orthorhombic Mn2B (Fddd): theory against experiment

Density
- measured: 7.19 g/cm³ (orthorhombic, FeCrB type, single crystal, X-ray diffraction)
- calculated, r2SCAN meta-GGA: 7.29 g/cm³
- calculated, DFT (PBE): 7.54 g/cm³